1. tetragonal Ir5Sn6Bi in I4mm, tetragonal, (211) slab: r2SCAN surface energy per unit area 1.08 J/m^2
2. triclinic CaZrTa2O2N4 in P1, triclinic, (112) slab: r2SCAN surface energy per unit area 1.41 J/m^2
3. PtBe4Al in R-3m, (10-11) surface: r2SCAN surface energy per unit area 1.89 J/m^2
4. rhombohedral Y3ZrO6 in R-3, rhombohedral, (11-20) slab: r2SCAN+rVV10 surface energy per unit area 1.29 J/m^2